Ti3NbC4 (Cmmm), (201) surface; r2SCAN; surface energy γ 1.6 J/m2
HfOS (P4/nmm), (001) surface; r2SCAN; surface energy γ 0.4 J/m2
tetragonal AlW2O6 (P42/mnm), (211) face; r2SCAN; surface energy γ 1.8 J/m2
rhombohedral LiRhAl2 (R-3m), (01-18) face; r2SCAN; surface energy γ 1.3 J/m2